tetragonal BaScGeF (space group P4/nmm, No. 129) | HSE06 hybrid DFT | volume: 25 Å³/atom
tetragonal ordered Mg₀.₅Zn₀.₅Zr₂ (space group P4/mmm, No. 123) | r2SCAN meta-GGA (remark: doubtful: it relaxed to a cell whose proportions differ from the given one's by over 8%) | volume: 22 Å³/atom
rhombohedral Mo₂N (space group R3̄m, No. 166) | HSE06 hybrid DFT | density of states within about 0.2 eV of the Fermi level: 0.387 states/eV per atom | mean Fermi velocity: 4.993 10⁵ m/s
monoclinic KRbLaYTe₄ (space group P2/m, No. 10), (001) in-plane biaxial strain of -0.8% | HSE06 hybrid DFT (remark: without LO-TO splitting) | top optical phonon: 168 cm-1
trigonal BaTiP₂S₈ (space group P3̄, No. 147), (0001) biaxial strain, ε∥ = +4.5%, ε⊥ = 0 | PET-OMat-S+D3(BJ) (machine-learned potential) | energy relative to the unstrained cell: 24.12 meV/atom | mean in-plane stress, positive in tension: 3.572 GPa
tetragonal LaCoNiAs₂ (space group I4̄m2, No. 119), -1% [001] uniaxial strain | DFT (PBEsol) | density of states within about 0.2 eV of the Fermi level: 0.880 states/eV per atom | spin polarisation near the Fermi level: -41.01 % | largest spin moment on one atom: 0.476 μB | energy relative to the unstrained cell: 0.184 meV/atom | uniaxial stress, positive in tension: -0.730 GPa
LaTaN2O (space group Pmc21) | PET-OMat-S (machine-learned potential) (remark: without LO-TO splitting) | top optical phonon: 901 cm-1
rhombohedral CdAlSbTe (space group R3m, No. 160) | DFT (PBEsol) | energy of formation: -0.2 eV/atom
rhombohedral ordered Mg₀.₅Cd₀.₂₅Zn₀.₂₅Se (space group R3m, No. 160), fixed Mg₂CdZnS₄ cell | SevenNet-l3i5 (machine-learned potential) (remark: without LO-TO splitting) | top optical phonon: 363 cm-1
monoclinic ordered Ba₀.₅Ca₀.₅InAs₀.₅P₀.₅ (space group C2/m, No. 12) | MACE-MPA-0 (machine-learned potential) | bulk modulus: 32 GPa
rhombohedral Rb₂Na₂HgAs₂ (space group R3̄m, No. 166) | LAK | volume: 36 Å³/atom
trigonal Co₂Sn₂Si (space group P3̄m1, No. 164) | MACE-MPA-0 (machine-learned potential) | elastic constant C11: 176.1 GPa | elastic constant C12: 80.62 GPa | elastic constant C13: 56.05 GPa | elastic constant C33: 79.93 GPa | elastic constant C44: -10.55 GPa
tetragonal AgCuMgSiSe₄ (space group I4̄, No. 82) | r2SCAN+D3(BJ)-ATM | volume: 23 Å³/atom
Sc2InGaN4 (space group Pm) | PBE0 | lowest optical phonon at the zone centre (negative if imaginary): 111.3 cm⁻¹
tetragonal Cd₃WN₄ (space group I4̄2m, No. 121) | r2SCAN meta-GGA | energy of formation: -0.1 eV/atom
tetragonal RbNaZnO₂ (space group I4mm, No. 107) | DFT-LDA | energy of formation: -1.4 eV/atom
NaLiTa2S4 (space group P-3m1) | PET-OMAD-S (machine-learned potential) | lowest optical phonon at the zone centre (negative if imaginary): 43.07 cm⁻¹
trigonal HfHgSe₂ (space group P3m1, No. 156) | r2SCAN meta-GGA | hole mass (harmonic mean over directions): 0.883 m_e
trigonal ZrSn₂SSe₅ (space group P3m1, No. 156) | DD-r2SCANH | calculated band gap: 1.4 eV
hexagonal NaAgLiSb (space group P6₃mc, No. 186), (0001) in-plane biaxial strain of +1% | vdW-DF3-opt1 (remark: without LO-TO splitting) | top optical phonon: 316 cm-1
orthorhombic W₃Zn₂CdAl₆ (space group Fmmm, No. 69) | PET-OMat-S (machine-learned potential) | transverse speed of sound in a polycrystal: 3.459 km/s | elastic Debye temperature: 456.2 K
tetragonal BeZn₃Te₄ (space group P4̄m2, No. 115), (100) in-plane biaxial strain of -1.2% | r2SCAN meta-GGA | lattice constant c: 11.91 Å | density: 5.582 g/cm³ | mean distance to the nearest neighbour: 2.566 Å | shortest distance from Te to its first shell of neighbours: 2.480 Å | longest distance from Te to its first shell of neighbours: 2.629 Å | strain normal to the (100) plane: 0.808 %
tetragonal ordered Mg₀.₅Cd₀.₅PtIn (space group P4̄m2, No. 115) | DFT-LDA (remark: doubtful: it includes the strain energy of another functional's geometry) | energy of formation: -0.5 eV/atom
CsRbLi2S2 (space group P4mm) | PBEsol on HSE06 bands with spin–orbit coupling | electron mobility at 300 K (mean over directions): 58.74 cm²/(V s) | electron mobility at 300 K (in the basal plane): 59.40 cm²/(V s) | electron mobility at 300 K (along c): 57.43 cm²/(V s)
rhombohedral ordered Ge₀.₆₂₅Si₀.₃₇₅ (space group R3m, No. 160), +2.4% [112̄0] uniaxial strain | optB86b-vdW | calculated smallest direct gap: 0.364 eV
Hf2Pd3Ag (space group P4mm), +1% uniaxial strain along [001] | r2SCAN meta-GGA | lowest optical phonon at the zone centre (negative if imaginary): 76.89 cm⁻¹
rhombohedral ordered In₀.₅Al₀.₅P₀.₅Sb₀.₅ (space group R3m, No. 160), (0001) in-plane biaxial strain of -2.4% | r2SCAN meta-GGA | lowest optical phonon at the zone centre (negative if imaginary): 54.50 cm⁻¹ | mean lattice thermal conductivity at 300 K: 13.87 W/(m K) | lattice thermal conductivity across the c axis at 300 K: 15.91 W/(m K) | lattice thermal conductivity along the c axis at 300 K: 9.772 W/(m K) | mean lattice thermal conductivity at 300 K with a single isotope of each element: 13.91 W/(m K)
orthorhombic ScAl₂N₃ (space group Imm2, No. 44) | vdW-DF-C09 | mean electron mass: 0.49 m_e
Y2Zr2GeSi (space group P4mm) | PET-OMat-S (machine-learned potential) | shear modulus (Hill average): 36.92 GPa | Young's modulus (Hill average): 95.53 GPa | elastic constant C11: 103.0 GPa | elastic constant C12: 66.17 GPa | elastic constant C13: 56.08 GPa | elastic constant C33: 135.0 GPa
trigonal Lu₅YO₉ (space group P31m, No. 157) | HSE06 hybrid DFT | volume: 13 Å³/atom
orthorhombic La₃SnO (space group Imm2, No. 44) | r2SCAN meta-GGA | density of states within about 0.2 eV of the Fermi level: 0.797 states/eV per atom
Cs3SeO4F (space group P-43m) | HSE06 hybrid DFT (remark: doubtful: two programs disagree under PBEsol; without LO-TO splitting) | top optical phonon: 877 cm-1